DFT results

Within HISS+SOC, GaAlSc6N2 (Fm-3m, #225) is found to have a volume of 16.7 Å³ per atom.

Within r2SCAN, GaAuZr2 (P4/mmm, #123) is found to have a resistivity at 300 K of 34.2 μΩ cm.

Within HSE06, FeNi7 (Fm-3m) is found to have a net magnetic moment of 1.20 μB per atom.

Within r2SCAN, Nb5TaAsSb5 (Imm2, #44) is found to have a theoretical band gap of 0.00 eV.

SnZrS3Te (P3m1, #156) was studied in HSE06+D3(BJ), where its formation energy equals -1.06 eV per atom.

Mn3ZnS2Te2 (R3m) was studied in HSE06 (remark: not the ground state), where its volume equals 26.7 Å³ per atom.

InZr4B2S (P-6m2, #187) was studied in r2SCAN, where its resistivity from phonons at 300 K (in the basal plane) equals 31.40 μΩ cm, its resistivity from phonons at 300 K (along c) equals 543.6 μΩ cm, its electron-phonon coupling constant λ equals 0.799 and its electrons' mean free path at 300 K equals 4.582 nm.

Within PBEsol+DMFT, manganese telluride (Cmc21, #36) (+1.2% biaxial strain in the (100) plane) is found to have a largest lasting moment of a d shell in the paramagnet of 4.761 μB and a largest instantaneous moment of a d shell of 4.786 μB.

Within r2SCAN+D3(BJ), SnPtTe3S (P3m1, #156) (+0.5% uniaxial strain along [11-20]) is found to have a lowest optical phonon at the zone centre (negative if imaginary) of 28.01 cm⁻¹.

Within r2SCAN, Cu2ZnSnSe4 (I-42m) (+1% biaxial strain in the (110) plane) is found to have a lowest optical phonon at the zone centre (negative if imaginary) of 60.36 cm⁻¹.

Within PBEsol, Al2GaP2Sb (Imm2, #44) is found to have a hole mass (harmonic mean over directions) of 0.235 m_e, a shear modulus (Hill average) of 39.78 GPa, a Young's modulus (Hill average) of 101.0 GPa, a Poisson's ratio (Hill average) of 0.270 and a Vickers hardness (empirical estimate) of 6.007 GPa.

TaWNb2C4 (Cm, #8) was studied in rev-vdW-DF2, where its density of states within about 0.2 eV of the Fermi level equals 0.670 states/eV per atom.

Within MACE-MPA-0 (machine-learned potential), CoMnSi4 (P4/mmm, #123) is found to have a volume of 12.8 Å³ per atom.

Within vdW-DF3-opt1, RhZrZn (P4/nmm, #129) is found to have a density of states within about 0.4 eV of the Fermi level of 0.603 states/eV per atom.

GaCdZr4 (I422, #97) (-1% uniaxial strain along [110]) was studied in r2SCAN (remark: without LO-TO splitting), where its highest zone-center phonon frequency equals 239 cm⁻¹.

ordered AlP0.5Sb0.5 (Pmc21, #26) (+0.5% biaxial strain in the (001) plane) was studied in r2SCAN, where its volume equals 24.8 Å³ per atom.

Ba3SrTa2O9 (P-3m1) was studied in PBEsol, where its mean electronic relative permittivity equals 4.445, its long-wavelength refractive index (mean over directions) equals 2.108 and its birefringence (extraordinary less ordinary index) equals -0.076.

Within PET-OMAD-S (machine-learned potential), SnGe8Si3 (P3m1, #156) is found to have an elastic constant C44 of 33.91 GPa, a Poisson's ratio (Hill average) of 0.251, a Vickers hardness (empirical estimate) of 5.985 GPa, a longitudinal speed of sound in a polycrystal of 5.015 km/s, a transverse speed of sound in a polycrystal of 2.892 km/s and an elastic Debye temperature of 336.7 K.

GaTi4Ge (P4/mmm, #123) was studied in r2SCAN, where its resistivity from phonons at 300 K (in the basal plane) equals 41.88 μΩ cm, its resistivity from phonons at 300 K (along c) equals 81.27 μΩ cm, its electron-phonon coupling constant λ equals 0.292 and its electrons' mean free path at 300 K equals 6.390 nm.

Within MACE-MPA-0 (machine-learned potential), barium yttrium oxide (Cmcm, #63) is found to have a bulk modulus of 106 GPa.

Within SevenNet-0 (machine-learned potential), PbZrCaO5 (P-1, #2) is found to have a volume of 14.7 Å³ per atom.

ordered Mg0.5Hg0.5S (Pmn21, #31) was studied in LDA, where its hole mass (harmonic mean over directions) equals 0.806 m_e, its shear modulus (Hill average) equals 20.77 GPa, its Young's modulus (Hill average) equals 56.08 GPa, its Poisson's ratio (Hill average) equals 0.350 and its longitudinal speed of sound in a polycrystal equals 3.978 km/s.

Within r2SCAN+D3(BJ), CdSrCs2Cl6 (Fm-3m, #225) (remark: without LO-TO splitting) is found to have a highest zone-center phonon frequency of 291 cm⁻¹.

zinc germanium nitride (I-42d, #122) (+1% biaxial strain in the (001) plane) was studied in PBE0, where its theoretical band gap equals 3.59 eV. Experimentally, unstrained ZnGeN2 (Pna21) has a band gap of 3.4 eV (direct).